crystal & symmetry & theory & elastic Debye temperature [K] \\
\hline
In$_{4}$P$_{2}$AsSb & P$\bar{4}$2m, No. 111 & r2SCAN & 256.4 \\
AuCu$_{2}$Zn & I$\bar{4}$m2, No. 119 & PBEsol & 255.6 \\
Nb$_{5}$Pt & Cmmm, No. 65 & PBEsol & 345.6 \\
InAgLi$_{2}$Cl$_{6}$ & #146 & PBEsol & 206.5 \\
CdGa3 & P4/mmm & PBEsol & 126.3 \\
WMoRh$_{2}$ & P4/mmm, No. 123 & PBEsol & 471.3 \\
Hf2O & P-3m1 & r2SCAN & 387.6 \\
MgSO$_{4}$ & Pmn2$_{1}$, No. 31 & r2SCAN & 612.8 \\
Sb6O8S & R-3 & PBEsol & 261.7 \\
TiPdGeSi & Pmn2$_{1}$, No. 31 & r2SCAN & 389.9 \\
HgMn3STe3 & C2 & PBEsol & 153.2 \\
Cd2Mg3ZnO6 & P1 & HSE06 & 404.5 \\
MgCd2HgTe4 & P3m1 & PBEsol & 153.8 \\
TaVN2 & Pmm2 & HSE06 & 759.1 \\
Ga$_{2}$AlAs$_{3}$ & C222$_{1}$, No. 20 & PET-OMat-S (machine-learned potential) & 337.7 \\
CaGeP$_{2}$O$_{8}$ & C2/m, No. 12 & PBEsol & 599.7 \\
MgTiNiCu & F$\bar{4}$3m, No. 216 & PBEsol & 417.4 \\
TaNbWRu & P4mm, No. 99 & HSE06 & 373.3 \\
BaIn$_{2}$O$_{4}$ & P2$_{1}$/m, No. 11 & PBEsol & 336.2 \\
Zn3SeTe2 & P63mc & SOGGA & 231.6 \\
CdGa$_{2}$SiAs$_{4}$ & I$\bar{4}$2m, No. 121 & LDA & 322.9 \\
InAlBi$_{2}$ & Pmmn, No. 59 & r2SCAN & 175.3 \\
SrCaLi$_{2}$Sn$_{2}$ & P$\bar{3}$m1, No. 164 & HSE06 & 271.0 \\
Sn$_{9}$Si & I$\bar{4}$, No. 82 & MACE-MPA-0 (machine-learned potential) & 153.6 \\